DFT results

Crystal & Symmetry & Theory & Result & measured \\
\hline
Ga5AlAs6 & Cm & GGA-PBE & density ρ 4.812 g/cc; average nearest-neighbour interatomic distance 2.484 angstrom; unit-cell parameter a 15.08 angstrom; lattice parameter b 4.056 angstrom; lattice parameter c 9.681 angstrom; conventional unit-cell parameter β 105.9 degrees & - \\
cubic TiBaO$_3$ & #221 & GGA-PBE & density ρ 5.954 g/cc; average nearest-neighbour interatomic distance 2.177 angstrom; unit-cell parameter a 4.022 angstrom; average distance from the Ti site to its 6 nearest neighbors 2.011 angstrom & density 6 g/cm³ (cubic perovskite), a = 4.012 Å (cubic perovskite, above 200 C) \\
NbCuO$_3$ & #167 & GGA-PBEsol & density ρ 6.224 g/cc; average nearest-neighbour interatomic distance 1.964 angstrom; unit-cell parameter a 5.148 angstrom; lattice parameter c 14.26 angstrom; average distance from the Cu site to its 3 nearest neighbors 1.954 angstrom & - \\
HgBi2 & P6/mmm & GGA-PBE & density ρ 11.09 g/cc; average nearest-neighbour interatomic distance 3.292 angstrom; unit-cell parameter a 5.674 angstrom; lattice parameter c 3.323 angstrom; average distance from the Hg site to its 14 nearest neighbors 3.623 angstrom & - \\